According to ωB97M-V/SMD//B3LYP-D4, the first intermediate in the aqueous cleavage of the Si-H bond of SiH(SiH3)(OH)-H (a cluster model of silicon) by OH⁻ (3 further explicit waters, etchant at 1 mol/L, associative path; at this point: adduct) has a Si-H Wiberg bond order (bond to the leaving group) of 0.88, an intrinsic atomic orbital charge on the central Si of 0.90 e and an intrinsic atomic orbital charge on the leaving H of -0.21 e.
At the PBEsol on HSE06 geometries level, a gallium-for-zirconium substitution neighboring a tantalum-for-zirconium substitution (GaZr–TaZr) in baddeleyite (ZrO2) (charge -1, spin 1/2, about C1 symmetry, nucleus: Zr with 7 O at 2.06 to 2.33 Å, 3.27 Å from the atom with the most spin) (remark: hardly checked against measurements for such a metal; the isotropic part lacks core polarization) shows an axial ⁹¹Zr hyperfine coupling b (A∥ = a + 2b) of 2.99 MHz.
At the r2SCAN on HSE06 geometries level, a nitrogen-for-oxygen substitution neighboring an interstitial hydrogen atom (N_O–H_i) in hexagonal La2O3 (P-3m1, trigonal) (charge +1, spin 1/2, on the O site with 6 La at a mean 2.73 Å, about C1 symmetry, nucleus: La with 6 O at 2.27 to 2.69 Å, 1 H at 2.52 Å and 1 N at 2.92 Å, 2.92 Å from the atom with the most spin) (remark: this charge is never the stable one) shows a net spin on the atom (in its Voronoi cell) of 0.009 electrons.
According to PBEsol ΔSCF on r2SCAN+rVV10 geometries, a surface N atom (bonded to 4 Ta, and to Si of the adsorbate; 0.3 Å above the adsorbate-free surface's top heavy atom) beside intact adsorbed Si2Cl6 on distorted form of the adsorbate-free c-TaN(100) surface (coverage 0.65 per nm²) (remark: its lab check passed, but had no case like this; the thin slab distorts; the surface is metastable, as it has a lower form; partly dissociated, with a bond stretched by over 18%; the slab is probably too thin, so it may be 0.4 eV off) has a core-level N 1s binding energy (from the Fermi level, calibrated to one measured line) of 398.16 eV and a core-level N 1s binding-energy shift (relative to the substrate's own line) of -0.48 eV.
At the r2SCAN-D4//rev-vdW-DF2 level, the sublimation Al2(C9H14N2)2(Me)2(s) → Al2(C9H14N2)2(Me)2(g) (C9H14N2 has SMILES CC(C)(C)[N-]Cc1ccc[n-]1) (molecular crystal, space group C2/c, 4 formula units per primitive cell) (remark: the same calculation in rev-vdW-DF2 missed its lab check on differences between like compounds) shows a static sublimation energy (no vibrations) of 146.2 kJ/mol, a sublimation enthalpy at 298 K (estimated as the static energy minus 2RT) of 141.3 kJ/mol and a D4 dispersion part of the static sublimation energy of 87.8 kJ/mol.
At the HSE06 hybrid DFT level, interstitial O near the interface of Hf0.5Zr0.5O2/SiO2 on Si(001) (1.9 Å into the amorphous Hf0.5Zr0.5O2 from interface 3, the second interface of SiO2 with Hf0.5Zr0.5O2, bonded to 1 Hf + 1 O + 1 Zr at charge 0, bonded to 1 Hf + 1 Zr at charge -2) (remark: one site in one model) shows a net spin moment (charge state 0) of 0.00 μB, a length of the O atom's shortest bond, to O (charge state 0) of 1.453 Å and an intrinsic atomic orbital (IAO) charge of the O atom (charge state 0) of -0.40 e.
According to HSE06 on r2SCAN+rVV10 geometries, HfO2 in the tetragonal P42/nmc phase with 6.25% scandium and 3.12% molybdenum substitution on the cation sublattice (stress-free, one quasi-random Hf29Sc2MoO64 cell) (remark: the same calculation in r2SCAN+rVV10 missed its lab check) has an energy relative to the polar Pca21 phase of 51.9 meV per formula unit.
At the DD-r2SCAN level, a hafnium-for-gallium substitution (HfGa) in zinc-blende GaP (net spin 0 μB at charge +1 and 1 μB at charge 0) (remark: such values missed their lab check) shows a relaxation energy (charge +1, from the geometry of charge 0) of 0.09 eV, a Huang Rhys factor (charge +1, from the geometry of charge 0) of 3.9, an effective phonon energy (charge +1, along the +1/0 configuration coordinate) of 21 meV, a relaxation energy (charge 0, from the geometry of charge +1) of 0.09 eV, a Huang Rhys factor (charge 0, from the geometry of charge +1) of 3.7 and an effective phonon energy (charge 0, along the +1/0 configuration coordinate) of 21 meV.
According to HSE06 hybrid DFT, a molybdenum-for-indium substitution neighboring a nitrogen-for-oxygen substitution (MoIn–NO) in bixbyite In2O3 (in its lowest form at each charge) (remark: not checked against measurements) has a change in formation energy at a hydrostatic volume change of -1.5% (charge +2, Fermi level at the valence band top) of -26 meV, a change in formation energy at a hydrostatic volume change of +1.5% (charge +2, Fermi level at the valence band top) of 21 meV, a change in formation energy at -2% biaxial strain in the (001) plane in the most favourable orientation (charge +2, Fermi level at the valence band top) of 4 meV, a change in formation energy at +2% biaxial strain in the (001) plane in the most favourable orientation (charge +2, Fermi level at the valence band top) of 32 meV, a change in formation energy at -1% strain under uniaxial stress along [110] in the most favourable orientation (charge +2, Fermi level at the valence band top) of -19 meV and a change in formation energy at +1% strain under uniaxial stress along [110] in the most favourable orientation (charge +2, Fermi level at the valence band top) of -26 meV.
At the HISS level, a selenium-for-oxygen substitution (SeO) in monoclinic Ga2O3 (on the O site with 4 Ga neighbours at a mean 2.01 Å, net spin 1 μB at charge +5 and 0 μB at charge +4) (remark: it has rearranged away from the named sites; one charge is never the lowest (negative U); an unsure charge correction; this method missed its lab check) shows a transition level above valence band (+5/+4) of 1.06 eV and a transition level below conduction band (+5/+4) of 4.33 eV.
At the PBEsol ΔSCF on r2SCAN+rVV10 geometries level, a Cl atom (bonded to B, and to 2 Cu of the surface) of intact adsorbed BCl3 on bare Cu(100) (coverage 0.99 per nm²) (remark: not checked against measurements) shows a core-level Cl 2p3/2 binding-energy shift (relative to Cl bonded to B in gaseous BCl3, after adding the adsorbate-free surface's work function) of -2.68 eV.
At the GGA-PBEsol level, a single Bi adatom on bare α-Al2O3(0001) (remark: the same calculation in r2SCAN+rVV10 missed its lab check on barriers) shows a hopping diffusion barrier in the easiest direction of 0.401 eV.
According to r2SCAN+rVV10, RuCp2 adsorbed on AlN(10-10), with one NH2 on each top Al and one H on each top N (coverage 1.08 per nm², intact) (remark: not checked against measurements) has an adsorption energy (negative if bound) of -0.61 eV.
At the RPBE on rescaled rev-vdW-DF2 geometries level, C diffusion toward the bulk at the W(100) surface (1.2 C atoms/nm², from its most stable site on the surface to that up to 2.15 Å deep) (remark: the same calculation in rev-vdW-DF2 missed its lab check) shows an overall barrier (without zero-point energy) of 2.70 eV.
According to r2SCAN meta-GGA, an O atom (bonded to 1 In and 2 Ga; 3.46 Å from the defect) at an O vacancy (charge +2; the missing O was bonded to 1 In and 2 Ga; nearest metals Ga at 2.0 Å, Ga at 2.1 Å, In at 2.2 Å, Ga at 3.3 Å and Ga at 3.5 Å) in amorphous In-Ga-O with In:Ga = 1:2 (remark: not checked against measurements; a learned potential made the glass; without the cell's charged background, about 0.2 eV higher per unit of positive charge; with the core hole its sign may differ) has an initial-state O 1s binding-energy shift (relative to its element's mean in the defect-free film) of -0.19 eV and an initial-state O 1s binding-energy shift (relative to the same atom without the defect) of 0.03 eV.
At the PBEsol ΔSCF on r2SCAN+rVV10 geometries level, an O atom (in C5H7O2; bonded to C, and to Zn of the surface; one of 2 alike) of reacted acetylacetone (enol) (split into C5H7O2 (on Zn) and H (on O)) on hydroxylated wurtzite ZnO(10-10) with 3.0 terminal OH, 3.0 bridging OH and 3.0 H2O per nm² (coverage 0.75 per nm²) (remark: other products may be lower) shows a core-level O 1s binding energy (from the vacuum level of the adsorbate-free surface, calibrated to one measured line) of 535.97 eV and a core-level O 1s binding-energy shift (relative to the substrate's own line) of 0.92 eV.
At the r2SCAN meta-GGA level, interstitial tantalum (Ta_i) diffusion in MoP (P-6m2, hexagonal) shows a Bader charge of Ta (at the transition state) of 0.87 e, a magnetic moment of Ta (at the transition state) of 0 μB, a relaxation volume (at the transition state) of 26.7 Å³, a shortest Ta-P distance (at the transition state) of 2.23 Å and a shortest Ta-Mo distance (at the transition state) of 2.41 Å.
According to r2SCAN meta-GGA, an O atom (bonded to 1 In and 2 Ga; 2.69 Å from the defect) at an O vacancy holding one H (charge +1; as H on metal; the missing O was bonded to 2 In, 1 Ga and 1 Zn; nearest metals Ga at 1.8 Å, Zn at 2.3 Å, In at 2.6 Å, In at 2.9 Å and In at 3.1 Å) in amorphous mixed oxide of indium, gallium and zinc in the atomic proportions 3:1:1 (remark: such values missed their lab check; a learned potential made the glass) has a quadrupole coupling C_Q of ¹⁷O of 4.86 MHz and a field-gradient asymmetry η of 0.54.
According to ωB97M-V//r2SCAN+rVV10, Hf(NMe2)4 adsorbed on bare anatase TiO2(001) (coverage 0.78 per nm², reacted: split into HfC6H18N3 (on O and Ti) and C2H6N (on Ti), 1 Hf-N bond opened) (remark: not checked against measurements; the real surface's reconstruction is left out; the surface is metastable, as it has a lower form; other products may be lower) has a reactive adsorption energy from the gas (negative if exothermic) of -5.47 eV.
According to r2SCAN-D4//ωB97X-D3(BJ), gas-phase dissociative electron capture by SiCl3(hmds) giving SiCl3⁻ and a neutral hmds radical (hmds: bis(trimethylsilyl)amido) (remark: not checked against measurements) has a thermochemical threshold energy at 0 K of 1.72 eV.
At the r2SCAN with a full core hole level, an O atom (neighbours In at 2.14 Å (which has 4 O), In at 2.21 Å (6 O), Zn at 2.28 Å (4 O), In at 2.33 Å (5 O)) in amorphous In-Zn-O with In:Zn = 5:1 (defect-free, quenched sample 7, rearranged to a lower form, 1 eV broadening, energy scale calibrated to ZnO's measured peak) (remark: not checked against measurements; a learned potential made the glass) shows a peak cross-section of the O K-edge absorption (1st of 3 peaks) of 1.02 Mb, a peak cross-section of the O K-edge absorption (2nd of 3 peaks) of 0.68 Mb and a peak cross-section of the O K-edge absorption (3rd of 3 peaks) of 0.51 Mb.
At the HSE06 hybrid DFT level, Ag on Si's site in 3C-SiC (F-43m) (in its lowest form at each charge) (remark: not checked against measurements) shows a transition level above the valence band top at a hydrostatic volume change of -1.5% (+1/0) of 0.414 eV, a transition level above the valence band top at a hydrostatic volume change of +1.5% (+1/0) of 0.388 eV, a transition level above the valence band top at -2% biaxial strain in the (001) plane in the most favourable orientation (+1/0) of 0.397 eV, a transition level above the valence band top at +2% biaxial strain in the (001) plane in the most favourable orientation (+1/0) of 0.286 eV, a transition level above the valence band top at -1% strain under uniaxial stress along [110] in the most favourable orientation (+1/0) of 0.374 eV and a transition level above the valence band top at +1% strain under uniaxial stress along [110] in the most favourable orientation (+1/0) of 0.379 eV.
According to LAK on r2SCAN geometries, a Zn atom (bonded to 4 O; 3.39 Å from the defect) (the lower in coupling of 2 such) at an O vacancy holding one H (charge -1; as H on metal; the missing O was bonded to 1 Ga and 2 Zn; nearest metals Ga at 1.8 Å, Zn at 1.9 Å, Zn at 2.5 Å, Ga at 2.9 Å and Zn at 3.4 Å) in amorphous In-Ga-Zn oxide (In:Ga:Zn = 1:3:6) (remark: such values missed their lab check; a learned potential made the glass; it may ionize in a larger cell; metals trap two of the electrons, and in HSE06 such forms are almost never as stable as charge +1) has a quadrupole coupling C_Q of ⁶⁷Zn of 13.5 MHz.
At the G0W0@ωB97X-D3(BJ)//ωB97X-D3(BJ) level, gaseous GeH2(NCMe) (name: (acetonitrile)dihydridogermanium) shows a binding energy of occupied level 7 (counted from the highest, with levels of like energy grouped) of 18.6 eV.
At the r2SCAN ΔSCF level, an O atom (neighbours Ga at 1.80 Å (which has 4 O), Ga at 1.85 Å (4 O), Zn at 2.11 Å (4 O); 2.68 Å from the defect) at an O vacancy holding one H (charge -1; as H on metal; the missing O was bonded to 2 Ga and 1 Zn; nearest metals Ga at 1.4 Å, Ga at 2.1 Å, Zn at 2.6 Å, Ga at 2.9 Å and Ga at 3.1 Å) in amorphous mixed oxide of indium, gallium and zinc in the atomic proportions 1:2:1 (remark: not checked against measurements; a learned potential made the glass; it may ionize in a larger cell; metals trap two of the electrons, and in HSE06 such forms are almost never as stable as charge +1; without the cell's charged background, about 0.2 eV higher per unit of positive charge) shows a core-level O 1s binding-energy shift (relative to its element's mean in the defect-free film) of -0.35 eV.
At the HSE06 hybrid DFT level, N_O with added H near the a-Al2O3/a-InGaZnO4 interface (0.2 Å into the amorphous InGaZnO4 from interface 1) (remark: one site in one model; a metastable level; the passivant doesn't stay bonded at the defect; this method missed its lab check) shows a transition level above valence band of amorphous InGaZnO4 (+1/0) of 1.14 eV.
According to ωB97M-V/SMD//B3LYP-D4, the aqueous cleavage of the Si-Cl bond of Si(SiH3)3-Cl (a cluster model of silicon after a halogen's etch) by F⁻ (3 further explicit waters, etchant at 1 mol/L, associative path) (remark: this method missed its lab check; the change with temperature is unreliable; rough, as its top isn't a saddle) has a Gibbs energy barrier at 80 °C (largest rise from the reactants or any minimum reached first) of 39.3 kJ/mol and a log10 of the Eyring rate per bond in s⁻¹ (80 °C, 1 mol/L of etchant) of 7.1.
At the binary-encounter-Bethe (BEB) theory on Hartree-Fock orbitals with an ωB97M-V threshold level, gaseous Y(NHMe)3 (name: tris(methylamido)yttrium) (remark: not checked against measurements) shows a total electron-impact ionization cross section at 8 eV of 0.0187 Å², a total electron-impact ionization cross section at 10 eV of 0.682 Å², a total electron-impact ionization cross section at 12 eV of 1.73 Å², a total electron-impact ionization cross section at 15 eV of 3.78 Å², a total electron-impact ionization cross section at 20 eV of 8.17 Å² and a total electron-impact ionization cross section at 30 eV of 14.2 Å².
According to ωB97M-V/SMD//B3LYP-D4, the aqueous cleavage of the Ge-O bond of Ge(GeH3)2(OH)-OGeH3 (a cluster model of germanium's native oxide) by F⁻ (3 further explicit waters, etchant at 1 mol/L, associative path) (remark: this method missed its lab check; the change with temperature is unreliable) has a Gibbs energy barrier at 80 °C (largest rise from the reactants or any minimum reached first) of 89.2 kJ/mol and a log10 of the Eyring rate per bond in s⁻¹ (80 °C, 1 mol/L of etchant) of -0.3.
According to HSE06 hybrid DFT, C on N's site next to a vacancy of B in BN (F-43m) (charge -1, spin 1/2, about Cs symmetry, nucleus: B with 4 N at 1.50 to 1.58 Å, 1.5 Å from the atom with the most spin, mean of 2 alike) (remark: in a test radical the isotropic part was over 25% off the all-electron value) has an isotropic ¹¹B hyperfine coupling a of -14.0 MHz and an axial ¹¹B hyperfine coupling b (A∥ = a + 2b) of 1.89 MHz.
According to r2SCAN molecular dynamics, one impact of a neutral 25 eV Ar atom on amorphous InGaZnO4 with no surface termination (incident along the normal, on a line that passes 0.86 Å from O 2.0 Å below the top and 1.02 Å from Zn 2.0 Å below the top, slab at 0 K) (remark: not checked against measurements; one trajectory, not a mean; a learned potential made the glass) has a kinetic energy of the reflected Ar of 2.38 eV, a share of its energy that the reflected Ar keeps of 9.5 %, an exit angle of the reflected Ar (from the normal) of 22 degrees and a scattering angle of the reflected Ar (from its incident direction) of 158 degrees.
At the optB86b-vdW on r2SCAN geometries level, Sc migration by the vacancy mechanism in Ti2N (P42/mnm) (on Ti's site, paired with a vacancy of Ti, rich limits set by the pure elements or spontaneous vacancies, ignoring other compounds) (remark: the same calculation in r2SCAN missed its lab check; diffusion in real samples may be far faster) shows an activation energy of diffusion with equilibrium vacancies (Ti-rich) of 6.13 eV and an activation energy of diffusion with equilibrium vacancies (N-rich) of 3.96 eV.